Compound	Symmetry	Case	Functional	Result	expt.
K₁₀Zn₄Ge₄S₁₇	I4̄m2	-	HSE	calculated smallest direct gap 3.17 eV; crystal density 2.60 g/cm3; energy above the lowest-energy combination of other phases -8 meV per atom	K10Zn4Ge4S17 (cubic): density 2.612 g/cm³ (X-ray density)
GaAlTeO₆	P3̄1c	-	HSE	calculated band gap 4.0 eV	-
SnGeSe₂	P2₁3	-	a learned potential, on a structure that the potential relaxed and DFT didn't	MLIP-relaxed volume (no DFT relaxation) 24.35 Å3/atom; MLFF formation energy E_form of the MLFF-optimised structure without DFT re-optimisation -0.324 eV atom⁻¹; energy relative to competing phases from a machine-learning potential, on a geometry optimized with the potential but not with DFT 58 meV per atom	-
Sc₃HfN₄	Pm3̄m	spin-orbit: if heavy	the Boltzmann equation for a metal (r2SCAN, scaled by Ziman's formula, with PBEsol's spin-orbit correction)	resistivity due to phonon scattering at 77 K, calculated with Ziman's formula 0.61 micro-ohm cm	-
Ta₂Se	C2/m	-	r²SCAN	heat of formation -0.4 eV atom⁻¹	-
Hg₂GeTe₄	P2₁2₁2₁	-	r2SCAN+rVV10	net spin moment 0.0 μ_B/atom	-
Ta₉WGa₆C₂	P312	-	r²SCAN	heat of formation -0.4 eV atom⁻¹	-
Li₂₂BeCl₂₄	P4̄2m	-	r²SCAN	incompressibility 25 GPa	-